## bare Cu(111) versus amorphous SiO2 with 4.1 OH per nm², initial uptake of isopropoxodimethylaluminium after the inhibitor acetic acid (100 Pa; a full layer wherever it stays), precursor at 10 Pa
transition-state theory on rev-vdW-DF2//r²SCAN+rVV10 (no better than guessing on published processes) results
remark: this method missed its lab check on sticking probabilities; first steps on ideal surfaces, not a film's selectivity; one patch of a glass that a learned potential made; the reference surface relaxed to a lower form; the slab has a lower form; this approach missed its lab check on selectivity; uptake on Cu(111) is rough; uptake on SiO2 may be too low
log10 of the uptake rate on Cu(111) over that on SiO2 (150 °C): -4.3